{"formula": "orthorhombic Y3AsO7", "sg": "Cmcm, no. 63", "xc": "DFT (r2SCAN)", "energy spacing of the two uppermost valence bands [eV]": 0.29}
{"formula": "trigonal KLi2AcAs2", "sg": "P-3m1, no. 164", "xc": "r²SCAN+rVV10", "energy spacing of the two uppermost valence bands [eV]": 0.00}
{"formula": "monoclinic Ag2In2GeO6", "sg": "C2/m, no. 12", "xc": "DFT (r2SCAN)", "energy spacing of the two uppermost valence bands [eV]": 0.93}
{"formula": "orthorhombic La3BO3N2", "sg": "Pnma, no. 62", "xc": "DFT (r2SCAN)", "energy spacing of the two uppermost valence bands [eV]": 0.00}
{"formula": "monoclinic HgGa2Te2S2", "sg": "C2, no. 5", "xc": "r²SCAN+rVV10", "energy spacing of the two uppermost valence bands [eV]": 0.22}
{"formula": "Ba2CuGaS4", "sg": "P21/m", "xc": "DFT (r2SCAN)", "energy spacing of the two uppermost valence bands [eV]": 0.07}
{"formula": "orthorhombic BaLuCuSe2S", "sg": "Cmcm, no. 63", "xc": "DFT (r2SCAN)", "energy spacing of the two uppermost valence bands [eV]": 0.06}
{"formula": "monoclinic Bi2Se3", "sg": "P2_1/m, no. 11", "xc": "r²SCAN+rVV10", "energy spacing of the two uppermost valence bands [eV]": 0.00}
{"formula": "orthorhombic SiO2", "sg": "Cmcm, no. 63", "xc": "DFT (r2SCAN)", "energy spacing of the two uppermost valence bands [eV]": 0.09}
{"formula": "CsLiInBr3", "sg": "P21/m", "xc": "r²SCAN+rVV10", "energy spacing of the two uppermost valence bands [eV]": 0.31}
{"formula": "Ba2ErCl7", "sg": "P21/c", "xc": "r²SCAN+rVV10", "energy spacing of the two uppermost valence bands [eV]": 0.00}
{"formula": "C11H13Cl2N3OPt", "sg": "P-1", "xc": "r²SCAN+rVV10", "energy spacing of the two uppermost valence bands [eV]": 0.02}
{"formula": "triclinic C24H16FeN10Se2", "sg": "P-1, no. 2", "xc": "r²SCAN+rVV10", "energy spacing of the two uppermost valence bands [eV]": 0.11}
{"formula": "monoclinic C8H24Cl2N4", "sg": "P2_1/c, no. 14", "xc": "r²SCAN+rVV10", "energy spacing of the two uppermost valence bands [eV]": 0.00}
{"formula": "monoclinic Cd2Zn2Te3Se", "sg": "C2, no. 5", "xc": "r²SCAN+rVV10", "energy spacing of the two uppermost valence bands [eV]": 0.00}
{"formula": "TbYCu2O4", "sg": "P-3m1", "xc": "DFT (r2SCAN)", "energy spacing of the two uppermost valence bands [eV]": 0.00}
{"formula": "Cs4HSeBr", "sg": "I4mm", "xc": "r²SCAN+rVV10", "energy spacing of the two uppermost valence bands [eV]": 0.13}
{"formula": "tetragonal ordered Ba0.75Ca0.25S", "sg": "P4/mmm, no. 123", "xc": "r²SCAN+rVV10", "energy spacing of the two uppermost valence bands [eV]": 0.00}
{"formula": "K2PdF6", "sg": "P-3m1", "xc": "DFT (r2SCAN)", "energy spacing of the two uppermost valence bands [eV]": 0.03}
{"formula": "triclinic C11H9Cl2N3O4", "sg": "P-1, no. 2", "xc": "r²SCAN+rVV10", "energy spacing of the two uppermost valence bands [eV]": 0.05}
{"formula": "rhombohedral KLiCa2Cl6", "sg": "R3, no. 146", "xc": "r²SCAN+rVV10", "energy spacing of the two uppermost valence bands [eV]": 0.00}
{"formula": "Pb3Zn3PoO6(PO4)2", "sg": "P321", "xc": "DFT (r2SCAN)", "energy spacing of the two uppermost valence bands [eV]": 0.00}
{"formula": "orthorhombic La2AgInTe5", "sg": "Cmc2_1, no. 36", "xc": "r²SCAN+rVV10", "energy spacing of the two uppermost valence bands [eV]": 0.20}
{"formula": "Rb2ZrTeS2", "sg": "Cmcm", "xc": "r²SCAN+rVV10", "energy spacing of the two uppermost valence bands [eV]": 0.25}
{"formula": "BaSr(CN2)Br2", "sg": "Cm", "xc": "DFT (r2SCAN)", "energy spacing of the two uppermost valence bands [eV]": 0.03}
{"formula": "magnetoplumbite-type SrAl12O19", "xc": "DFT (r2SCAN)", "energy spacing of the two uppermost valence bands [eV]": 0.00}
{"formula": "Cs2Rb2ZnBi2", "sg": "R-3m", "xc": "r²SCAN+rVV10", "energy spacing of the two uppermost valence bands [eV]": 0.19}
{"formula": "rhombohedral KCdAsO4", "sg": "R-3, no. 148", "xc": "DFT (r2SCAN)", "energy spacing of the two uppermost valence bands [eV]": 0.00}
{"formula": "orthorhombic KTlCuCl3", "sg": "Cmcm, no. 63", "xc": "r²SCAN+rVV10", "energy spacing of the two uppermost valence bands [eV]": 0.07}
{"formula": "K2S", "sg": "Fm-3m", "xc": "r²SCAN+rVV10", "energy spacing of the two uppermost valence bands [eV]": 0.00}
{"formula": "triclinic C9H13ClN2O2", "sg": "P-1, no. 2", "xc": "r²SCAN+rVV10", "energy spacing of the two uppermost valence bands [eV]": 0.22}
{"formula": "trigonal NaTl3W2O8", "sg": "P-3m1, no. 164", "xc": "DFT (r2SCAN)", "energy spacing of the two uppermost valence bands [eV]": 0.82}